Simulation summary

Fm3̄m Rb₂Te(111)/I4̄2d CuInSe₂(103) heterostructure, fit 2 by r2SCAN+rVV10 with HSE06 band edges -> VBO (Rb₂Te relative to CuInSe₂) 0.0574 eV, CBO (Rb₂Te relative to CuInSe₂) 1.84 eV
I4̄2m Cu₂ZnGeSe₄(001)/P2₁/m HfSe₃(001) heterostructure by r2SCAN+rVV10 with HSE06 band edges -> VBO (Cu₂ZnGeSe₄ relative to HfSe₃) 0.319 eV, CBO (Cu₂ZnGeSe₄ relative to HfSe₃) 0.288 eV
Fd3̄m MgAl₂O₄(110)/Fd3̄m ZnAl₂O₄(110) heterostructure by r2SCAN+rVV10 with HSE06 band edges -> VBO (MgAl₂O₄ relative to ZnAl₂O₄) -0.505 eV, CBO (MgAl₂O₄ relative to ZnAl₂O₄) 0.726 eV
I4/mmm KrF₂(101)/P6₃/mmc MoTe₂(0001) heterostructure by r2SCAN+rVV10 with HSE06 band edges -> VBO (KrF₂ relative to MoTe₂) -1.63 eV, CBO (KrF₂ relative to MoTe₂) 1.80 eV
P42/mnm TiO2(110) on P63/mmc MoTe2(0001), fit 2 by r2SCAN+rVV10 with HSE06 band edges -> VBO (TiO₂ relative to MoTe₂) -2.58 eV, CBO (TiO₂ relative to MoTe₂) -0.415 eV
Cmce Bi₂TeO₆(110)/Fm3̄m BaO(100) heterostructure, fit 2 by r2SCAN+rVV10 with HSE06 band edges -> VBO (Bi₂TeO₆ relative to BaO) -1.37 eV, CBO (Bi₂TeO₆ relative to BaO) -1.63 eV
I4̄2d AgAlTe₂(101)/I4₁/amd YVO₄(100) heterostructure by r2SCAN+rVV10 with HSE06 band edges -> VBO (AgAlTe₂ relative to YVO₄) 3.63 eV, CBO (AgAlTe₂ relative to YVO₄) 1.14 eV
Pm3̄m CsAu(110)/Fm3̄m Mg₂Sn(110) heterostructure, fit 2 by r2SCAN+rVV10 with HSE06 band edges -> VBO (CsAu relative to Mg₂Sn) -1.51 eV, CBO (CsAu relative to Mg₂Sn) -0.480 eV
Pnma Sn₂S₃(001)/P2₁2₁2₁ BaSiO₃(001) heterostructure by r2SCAN+rVV10 with HSE06 band edges -> VBO (Sn₂S₃ relative to BaSiO₃) 2.26 eV, CBO (Sn₂S₃ relative to BaSiO₃) -2.97 eV
F4̄3m CuI(110)/P6₃mc CdS(112̄0) heterostructure by r2SCAN+rVV10 with HSE06 band edges -> VBO (CuI relative to CdS) 1.42 eV, CBO (CuI relative to CdS) 1.78 eV
P2/c Lu₂WO₆(100)/R3̄c InF₃(011̄2) heterostructure, fit 2 by r2SCAN+rVV10 with HSE06 band edges -> VBO (Lu₂WO₆ relative to InF₃) 2.78 eV, CBO (Lu₂WO₆ relative to InF₃) 1.09 eV
I4/mmm Sr₂TiO₄(001)/Cmc2₁ ZrGeTe₄(010) heterostructure by r2SCAN+rVV10 with HSE06 band edges -> VBO (Sr₂TiO₄ relative to ZrGeTe₄) -1.17 eV, CBO (Sr₂TiO₄ relative to ZrGeTe₄) 1.72 eV
Fd3̄m Si(110)/Pnma CsPbBr₃(010) heterostructure, fit 2 by r2SCAN+rVV10 with HSE06 band edges -> VBO (Si relative to CsPbBr₃) -0.0594 eV, CBO (Si relative to CsPbBr₃) -0.611 eV
Cmce LaOS(201) on P-4m2 Ga2AsP(100) [zincblende (110)] by r2SCAN+rVV10 with HSE06 band edges -> VBO (LaOS relative to Ga₂AsP) -0.528 eV, CBO (LaOS relative to Ga₂AsP) 0.226 eV
R3̄ ZnPdF₆(0001)/P6₃/mmc MoSe₂(0001) heterostructure by r2SCAN+rVV10 with HSE06 band edges -> VBO (ZnPdF₆ relative to MoSe₂) -3.28 eV, CBO (ZnPdF₆ relative to MoSe₂) -0.782 eV
P6₃mc InN(101̄0)/R3̄m Sr₂NI(0001) heterostructure by r2SCAN+rVV10 with HSE06 band edges -> VBO (InN relative to Sr₂NI) 0.795 eV, CBO (InN relative to Sr₂NI) -1.32 eV
P6̄2m CaAgP(101̄0)/Fd3̄m Ge(111) heterostructure by r2SCAN+rVV10 with HSE06 band edges -> VBO (CaAgP relative to Ge) 0.143 eV, CBO (CaAgP relative to Ge) -0.386 eV
P6₃mc CdS(101̄0)/Immm CsO(011) heterostructure by r2SCAN+rVV10 with HSE06 band edges -> VBO (CdS relative to CsO) -1.73 eV, CBO (CdS relative to CsO) -2.77 eV
R3̄ MgTiO₃(0001)/Fd3̄m Si(111) heterostructure by r2SCAN+rVV10 with HSE06 band edges -> VBO (MgTiO₃ relative to Si) -4.10 eV, CBO (MgTiO₃ relative to Si) 0.0464 eV
Pnnm RuP₂(101)/P4₂/nmc ZrO₂(001) heterostructure by r2SCAN+rVV10 with HSE06 band edges -> VBO (RuP₂ relative to ZrO₂) 3.90 eV, CBO (RuP₂ relative to ZrO₂) -0.745 eV
Pnma LaYO₃(100)/I4₁/amd BaCu₂O₂(001) heterostructure, fit 2 by r2SCAN+rVV10 with HSE06 band edges -> VBO (LaYO₃ relative to BaCu₂O₂) -1.65 eV, CBO (LaYO₃ relative to BaCu₂O₂) 2.12 eV
Cmcm TlI(001)/F4̄3m GaAs(110) heterostructure by r2SCAN+rVV10 with HSE06 band edges -> VBO (TlI relative to GaAs) -1.27 eV, CBO (TlI relative to GaAs) -0.328 eV
Pnma CaSc₂O₄(001)/P4₂/mnm SnO₂(100) heterostructure by r2SCAN+rVV10 with HSE06 band edges -> VBO (CaSc₂O₄ relative to SnO₂) 1.34 eV, CBO (CaSc₂O₄ relative to SnO₂) 3.68 eV
Pnma LaBO₃(100)/P3₂21 SiO₂(101̄0) heterostructure by r2SCAN+rVV10 with HSE06 band edges -> VBO (LaBO₃ relative to SiO₂) 1.13 eV, CBO (LaBO₃ relative to SiO₂) 0.00224 eV